Calculations on a neutral B vacancy (V$_\text{B}$) in ScIrCoB$_2$ in I-4m2, #119 (relative to the pure elements, supercell of 25 atoms) with OFR2 (remark: doubtful: it includes the strain energy of another functional's geometry) yield a formation enthalpy of 2.51 eV.

With DFT-PBEsol, we obtain for the neutral H interstitial (H$_\text{i}$) in BaCoO$_2$ in P3$_1$21, #152 (relative to the pure elements, supercell of 36 atoms) a formation enthalpy of -0.37 eV.

With DFT (LDA), we obtain for a neutral Sb-on-As antisite (site 1 of 2) in Ga4PAs2Sb in Pm (32-atom cell, from the pure elements) (remark: doubtful: it includes the strain energy of another functional's geometry) a formation enthalpy of 0.38 eV.

Calculations on a neutral Bi vacancy (V$_\text{Bi}$) in RhBi$_4$ in C2/m, #12 (30-atom cell, Rh-rich growth conditions) with PET-OMAD-S (machine-learned potential) yield a formation enthalpy of 0.59 eV.

Calculations on a neutral In vacancy (V$_\text{In}$) (6-fold site) in Pd$_2$CuIn$_4$ in R-3m, #166 (relative to the pure elements, supercell of 28 atoms) with DFT-r2SCAN yield a formation enthalpy of 2.05 eV.

With r²SCAN+SOC, we obtain for a neutral Ga vacancy (next to 2 Fe and 9 Ga) in MnFeGa12 in Amm2 (28-atom cell, from the pure elements) a formation enthalpy of 0.15 eV.

With DFT-HSE06, we obtain for a neutral Ta vacancy in TaPd6Bi in P4/mmm (32-atom cell, from the pure elements) (remark: doubtful: it includes the strain energy of another functional's geometry) a formation enthalpy of 1.70 eV.

Calculations on neutral Al on the Ni site (Al$_\text{Ni}$) (next to 3 Al, 3 Ni and 6 Pt) in Pt$_4$Ni$_3$Al$_2$ in C2/m, #12 (relative to the pure elements, supercell of 36 atoms) with r²SCAN+rVV10 (remark: doubtful: it includes the strain energy of another functional's geometry) yield a formation enthalpy of -1.66 eV.

Calculations on a neutral Fe interstitial in ZnFePO5 in P-1 (32-atom cell, from the pure elements) with DFT-HSE06 (remark: doubtful: it includes the strain energy of another functional's geometry) yield a formation enthalpy of -0.48 eV.

With DFT-r2SCAN, we obtain for neutral Mo on the Hf site (Mo$_\text{Hf}$) (8-fold site) in Hf$_5$Mo$_5$Ge$_6$ in P321, #150 (relative to the pure elements, supercell of 32 atoms) a formation enthalpy of 1.03 eV.

Calculations on a neutral B interstitial in CoPd8 in I4/mmm (27-atom cell, Pd-rich) with PET-OMat-S (machine-learned potential) yield a formation enthalpy of -0.77 eV.

With AM05, we obtain for the neutral Ta self-interstitial (Ta$_\text{i}$) in Sr$_2$TaNbO$_6$ in P4/mmm, #123 (relative to the pure elements, supercell of 30 atoms) (remark: doubtful: it includes the strain energy of another functional's geometry) a formation enthalpy of 7.21 eV.

With DFT (LDA), we obtain for neutral Sn on the Hf site (Sn$_\text{Hf}$) (site 1 of 2) in Hf$_2$Sn$_2$S$_3$Se$_5$ in P3m1, #156 (relative to the pure elements, supercell of 36 atoms) (remark: doubtful: it includes the strain energy of another functional's geometry) a formation enthalpy of 3.80 eV.

Calculations on neutral antisite iodine on the bromine sublattice (IBr) (5-fold site) in Cs₂ThBr₅I in No. 107 (vs. pure elements, 36 atoms/cell) with r²SCAN-L (remark: doubtful: it includes the strain energy of another functional's geometry) yield a formation enthalpy of 0.52 eV.

With DFT-r2SCAN, we obtain for a neutral S vacancy in HfTaSSe3 in P3m1 (24-atom cell, from the pure elements) (remark: doubtful: it includes the strain energy of another functional's geometry) a formation enthalpy of 2.68 eV.

With DFT-PBEsol, we obtain for neutral Au on the Sn site (Au$_\text{Sn}$) in U$_3$Au$_3$Sn$_4$ in I-43d, #220 (relative to the pure elements, supercell of 40 atoms) (remark: not the ground state) a formation enthalpy of 0.80 eV.